Computed values

compound & case & functional & remark & mean length of the stretching bonds [Å] \\
\hline
α-cristobalite SiO$_{2}$(101) with a single-silanol density of 4.9 nm⁻² & band of the Sn-O stretch of OH bonded to Hf and Sn (one mode per cell) at the reacting site after the step Sn-O-H* + HfCl4 → Sn-O-HfCl3* + HCl (earlier: SnCl4 binds at O-H and loses Cl as HCl, then H2O replaces the grafted group's Cl with OH, releasing HCl (three times)), in-plane cell area of 1.6 nm² & rev-vdW-DF2 & the product may have lower forms & 2.100 \\